First-principles data

Formula; Space group; System; Method; Result
Al2SnTe; I-42d; -; PET-OMat-S (machine-learned potential); "single-crystal elastic constant C44 28.64 GPa; VRH Poisson's ratio 0.250; aggregate compressional wave velocity VP 4.184 km s⁻¹; polycrystalline shear wave velocity 2.416 km s⁻¹; Debye temperature from elastic constants 253.8 K"
ordered Zr0.5Ti0.5CoCuIn; P-4m2; (110) plane strained biaxially by +1.6%, remaining dimensions unchanged; r²SCAN; softest optical mode frequency at q = 0 (negative if unstable) 60.71 cm^-1
Li2TeI6; P-31m; -; optB88-vdW; softest optical mode frequency at q = 0 (negative if unstable) 47.93 cm^-1
Ba2MgS2Br2; I4/mmm; -; r²SCAN; harmonic average of the effective mass of holes over crystal directions 0.824 m0